DFT results

bare Ir(111), ordered monolayer of the sulfonic acid C12H26O3S (R-SO3H → RSO3* + ½ H2, R = dodecyl), 3.93 molecules per nm², 1 per cell
functional: rev-vdW-DF2
remark: not checked against measurements
work function of the unfunctionalized surface: 5.78 eV

clean Al(111) single-crystal surface, ordered monolayer of the phosphonic acid C10H6F17O3P (R-PO(OH)2 → RPO3* + H2, R = 1H,1H,2H,2H-perfluorodecyl), surface density 2.42 molecules per nm², 1 in each cell
functional: optB88-vdW on rev-vdW-DF2 geometries
remark: not checked against measurements; noisy by about 0.05 eV
work function of the unfunctionalized surface: 4.21 eV